Formula	Symmetry	Case	Theory	Remark	Result
BaSn2Te3	P-3m1	P3m1 order with 33% unlike pairs	LDA	doubtful: it includes the strain energy of another functional's geometry	energy relative to the P-3m1 order with 33% unlike pairs -1.907 meV/atom
filled β-cristobalite-type CsTaN2	-	-	HSE06+BSE	-	reflectance at 589 nm 23.74 %; refractive index at 589 nm 2.900